| Crystal | Symmetry | Case | Theory | Remark | Electronic density of states near the Fermi level (within about 0.4 eV) [states/eV per atom] |
|---|---|---|---|---|---|
| TaNb2V2N5 | P3m1 | Cr substituting for V (site 2 of 2), 25% Cr | PBEsol | doubtful: the average over energy may be far from the value at the Fermi level itself, and can even change the other way | 0.264 |